When sulfur replacing oxygen ($\mathrm{S_{O}}$) in a sheet of NiO$_{2}$ (1 out of 24) is calculated with rev-vdW-DF2 (remark: doubtful), the electron affinity is 6.70 eV.
When a 2D slab of Bi$_{2}$Sb$_{4}$STe$_{8}$ (No. 8) (2L) is calculated with HSEsol+SOC, the electron affinity is 4.86 eV.
We ran rMS-RPBEl on a sheet of ZrV2SnSe8 (C2) (2 layers) and found that its electron affinity is 5.37 eV.
When the (110) Pb$_{2}$CdSSe$_{2}$ surface (No. 107) (11.9 Å thick film) is calculated with r2SCAN+SOC, the electron affinity is 3.87 eV.
When the (100) BaMgO$_{2}$ surface (No. 129) (11.8 Å thick film) is calculated with OFR2, the electron affinity is 1.08 eV.
We ran HSE06 on the (11-20) surface of KRhSe2 (R3m) (9.6 Å film) and found that its electron affinity is 3.14 eV.
When a (100) slab of CsRbCaCl$_{4}$ (roughly 8 Å in thickness, outermost Ca sites occupied by Cd) is calculated with HSEsol, the electron affinity is 2.34 eV.
When the (11$\bar{2}$0) CsIBr$_{2}$ surface (No. 166) (6.4 Å thick film) is calculated with HSE06, the electron affinity is 3.79 eV.
We ran HSE06 on the (100) CaGa$_{2}$SiN$_{4}$ surface (No. 121) (12.3 Å thick film) and found that its electron affinity is 4.54 eV.
When the (100) Nb$_{3}$AsP$_{2}$ surface (No. 43) (3.6 Å thick film) is calculated with PBEsol, the electron affinity is 4.40 eV.
We ran PBEsol+SOC on the (11$\bar{2}$0) CsBr surface (No. 194) (12.4 Å thick film) and found that its electron affinity is 1.43 eV.
When the (010) Cd$_{4}$HgSeTe$_{4}$ surface (No. 8) (4.5 Å thick film) is calculated with HSE06, the electron affinity is 3.29 eV.
We ran HSE06 on the (010) K$_{2}$PdS$_{2}$ surface (No. 36) (11.5 Å thick film) and found that its electron affinity is 2.40 eV.
When the (100) CdHgOSe surface (No. 29) (13.4 Å thick film) is calculated with HSE06, the electron affinity is 4.93 eV.
We ran rev-vdW-DF2 on a 2D slab of Sb$_{2}$S$_{2}$Te (No. 166) (3L) and found that its electron affinity is 5.12 eV.
We ran BEEF-vdW on the (11-20) surface of CdHg3ZnTe5 (R3m) (4.5 Å film) and found that its electron affinity is 3.88 eV.
When the (11$\bar{2}$0) KZnP surface (No. 194) (4.0 Å thick film) is calculated with PBEsol, the electron affinity is 1.75 eV.
We ran HLE16 on a (110) slab of SrSiAs$_{2}$ (around 10 Å in thickness, indices relative to the ordered structure's axes, outermost As exchanged for Bi) and found that its electron affinity is 3.96 eV.
When the (010) Cd$_{3}$Hg$_{2}$Se$_{2}$Te$_{3}$ surface (No. 8) (6.7 Å thick film) is calculated with r2SCAN, the electron affinity is 4.06 eV.
We ran PBEsol on the (001) pyroxene CaZnGe$_{2}$O$_{6}$ surface (10.5 Å thick film) and found that its electron affinity is 3.83 eV.
When the (11$\bar{2}$0) Mg$_{2}$Cd$_{3}$S$_{4}$Te surface (No. 160) (6.3 Å thick film) is calculated with HSE06, the electron affinity is 3.50 eV.
We ran rMS-RPBEl on the (100) HgZnTe$_{2}$ surface (No. 33) (11.5 Å thick film) and found that its electron affinity is 3.96 eV.
When the (100) surface of Sn5SSe4 (C2/m) (12.1 Å film) is calculated with LDA (remark: doubtful: the cells may differ in a second way, such as a distortion that only some of them made, so their differences needn't come from the stated change), the electron affinity is 4.32 eV.
When the (10$\bar{1}$1) Li$_{4}$BaBi$_{2}$ surface (No. 166) (12.4 Å thick film) is calculated with r2SCAN+D3(BJ), the electron affinity is 2.11 eV.